First-principles data

Compound	Space group	System	Theory	Remark	Result
V<sub>2</sub>Au<sub>3</sub>	P4/nmm	-	r2SCAN	not the ground state	density of states within about 0.4 eV of the Fermi level 0.699 states/eV per atom; spin polarisation near the Fermi level 37.70 %; largest spin moment on one atom 2.087 μB
ordered AlP<sub>0.8</sub>Sb<sub>0.2</sub>	I-4	-	rev-vdW-DF2	doubtful	mean electron mass 0.32 m_e
Mg2CdZnO4	Pm	neutral O vacancy (site 1 of 8), 64-atom cell, from the pure elements	r2SCAN	-	defect formation energy 3.06 eV
MgPb<sub>4</sub>Se<sub>5</sub>(100) surface	C2/m	12.2 Å thick	r²SCAN+rVV10+SOC	doubtful: it includes the strain energy of another functional's geometry	surface energy 0.47 J/m2
VMoNbS<sub>6</sub>	-	neutral sulfur vacancy (next to 2 Mo and 1 V) in a sheet, cell size N<sub>atoms</sub> = 27	HSE06	-	ionization energy 5.99 eV
wurtz-stannite MgCu<sub>2</sub>SiS<sub>4</sub>	-	cadmium replacing copper, on 1 of 8 sublattice sites	mBEEF	doubtful: it includes the strain energy of another functional's geometry	substitution energy 1.76 eV
Ba2Bi2O2Te3	C2/m	(010) surface, 6.5 Å film	r²SCAN+D3(BJ)	-	surface energy 0.77 J/m2
SnGe<sub>5</sub>S<sub>3</sub>Te<sub>3</sub>	P1	-	evGW@r²SCAN	doubtful: the step to a band edge, which was taken from another method's bands, may not hold here	calculated widest gap near the Fermi level 0.281 eV; calculated gap between filled and empty levels 0.281 eV
YPd<sub>3</sub>Au<sub>4</sub>(100) surface	Immm	7.9 Å thick	PBEsol	-	surface energy 1.50 J/m2
Rh3Cu	P-6m2	(11-20) surface, 5.3 Å film	r²SCAN+SOC	-	work function 4.62 eV
Sr<sub>3</sub>Pd<sub>2</sub>Ge<sub>4</sub>(110) surface	C2/m	7.8 Å thick	PBEsol	-	surface energy 0.96 J/m2
IrCu3	P63/mmc	-	PBEsol	-	bulk modulus 212 GPa
Ru<sub>2</sub>Ni<sub>5</sub>Ge<sub>2</sub>Si<sub>2</sub>	P3m1	neutral antisite ruthenium on the silicon sublattice (11-fold site), cell size N<sub>atoms</sub> = 33	r2SCAN	-	density of states within about 0.4 eV of the Fermi level 0.665 states/eV per atom
TiCu2Al	Fm-3m	Ca substituting for Ti, 1 in 8	HSE06	-	substitution energy 0.63 eV
ZrNbCN	Pmm2	neutral Nb vacancy (next to 4 C and 2 N), 32-atom cell	optB88-vdW	-	density of states within about 0.4 eV of the Fermi level 0.309 states/eV per atom
La<sub>4</sub>Y<sub>4</sub>Sc(100) surface	I4/mmm	10.6 Å thick	r2SCAN	-	density of states within about 0.2 eV of the Fermi level 1.772 states/eV per atom
InGa<sub>6</sub>AlN<sub>8</sub>	F-43m	-	optB88-vdW	-	calculated widest gap near the Fermi level 1.592 eV; calculated gap between filled and empty levels 1.592 eV
VIr<sub>3</sub>In<sub>2</sub>(101) surface	P4/mmm	5.6 Å thick	r2SCAN	-	density of states within about 0.2 eV of the Fermi level 0.683 states/eV per atom
SrCoSi	P4/nmm	neutral antisite silicon on the cobalt sublattice, cell size N<sub>atoms</sub> = 24	LDA	-	density of states within about 0.4 eV of the Fermi level 0.682 states/eV per atom
Sc2SbAsSTe5	-	sheet	optB88-vdW	doubtful	ionization energy 5.07 eV
MgRh<sub>6</sub>Si<sub>4</sub>	P-6m2	arsenic replacing silicon (9-fold site), on 1 of 12 sublattice sites	HSE06	doubtful: it includes the strain energy of another functional's geometry	substitution energy 0.90 eV
Hf<sub>2</sub>Ni<sub>2</sub>Sn(100) surface	P4<sub>2</sub>/mnm	14.0 Å thick	r2SCAN	-	work function 3.83 eV
Ca<sub>2</sub>Pd<sub>3</sub>AgAs<sub>4</sub>	P-4m2	neutral antisite arsenic on the silver sublattice, supercell size: 40 atoms, reference: pure elements	r2SCAN	-	defect formation energy 0.93 eV
TiCl<sub>2</sub>	Fmm2	2D slab, 2-layer stack	MS1	-	electron affinity 3.20 eV
FeAsO<sub>4</sub>(100) surface	Pmn2<sub>1</sub>	8.7 Å thick	MACE-MPA-0 (machine-learned potential)	not the ground state	surface energy 0.45 J/m2
M-YTaO4	C2/c	Re substituting for Ta, 1 in 4	PBEsol	-	net spin moment of the cell 2 μB; largest spin moment on one atom 0.923 μB
InMoO4F	C2/m	V substituting for Mo, 1 in 4	r2SCAN	-	net spin moment of the cell 1 μB; largest spin moment on one atom 0.483 μB
FePd<sub>2</sub>O<sub>6</sub>	P-31m	2D slab, 2-layer stack	LDA+U	-	work function 7.47 eV
As<sub>9</sub>Se<sub>2</sub>S<sub>4</sub>	P-1	-	vdW-DF-C09	-	density of states within about 0.4 eV of the Fermi level 0.404 states/eV per atom
cubic antiperovskite Sr<sub>3</sub>NBi	-	germanium replacing nitrogen, on 1 of 7 sublattice sites	BEEF-vdW	doubtful: it includes the strain energy of another functional's geometry	substitution energy 2.58 eV
In<sub>3</sub>GaAs<sub>3</sub>Sb	P1	iron replacing gallium, on 1 of 4 sublattice sites	TM	doubtful: the moment doesn't fit the electron count, so bands are partly filled on this k-mesh	net spin moment of the cell 4.778 μB; largest spin moment on one atom 3.359 μB
SrZn<sub>2</sub>GeSi(100) surface	I4mm	8.7 Å thick	HSE06	-	work function 3.28 eV